{"compound": "PtCu₂", "space_group": "No. 227", "method": "rMS-RPBEl", "volume [Å³ per atom]": 12.5}
{"compound": "Al₂PtNb", "space_group": "No. 123", "system": "uniaxially strained by +1.5% along [001]", "method": "optB88-vdW", "remark": "doubtful", "energy relative to the unstrained cell [meV/atom]": 0.635}
{"compound": "Ca₃PIBr₂", "space_group": "No. 123", "method": "HSE06", "mean electron effective mass [electron masses]": 0.37}
{"compound": "BaCd2N2", "space_group": "P-3m1", "method": "PET-OMAD-S (machine-learned potential)", "volume [Å³ per atom]": 17.5}
{"compound": "cubic inverse perovskite SnBa₃N", "method": "r²SCAN", "density of states within about 0.2 eV of the Fermi level [states/eV per atom]": 1.423, "Drude plasma energy (mean over directions) [eV]": 2.791, "resistivity times mean free path, ρλ (mean over directions) [10⁻¹⁶ Ω m²]": 16.77}
{"compound": "Mo5Nb3", "space_group": "P4/mmm", "method": "MS-PBEl", "density of states within about 0.2 eV of the Fermi level [states/eV per atom]": 0.479}
{"compound": "W2CSi", "space_group": "Pmm2", "method": "HSE12+SOC", "density of states within about 0.2 eV of the Fermi level [states/eV per atom]": 0.309, "mean Fermi velocity [10⁵ m/s]": 5.003}
{"compound": "Al₂In₃P₂Sb₃", "space_group": "No. 160", "system": "-3% equibiaxial strain in (0001)", "method": "HSE06", "computed smallest direct gap [eV]": 0.282}